Calculated properties

According to DFT-PBE, a (110) slab of SnPbS<sub>2</sub> (Pmc2<sub>1</sub>) (5.9 Å slab) has a nearest-neighbor distance averaged over all atoms of 2.638 angstrom, a film thickness measured between the outermost atomic centers of 5.668 angstrom and a shortest interatomic contact of 2.573 angstrom.
At the DFT-PBEsol level, a (11-20) slab of Cu<sub>3</sub>Co (R-3m) (3.7 Å slab) shows a nearest-neighbor distance averaged over all atoms of 2.379 angstrom, a film thickness measured between the outermost atomic centers of 2.436 angstrom and a shortest interatomic contact of 2.121 angstrom.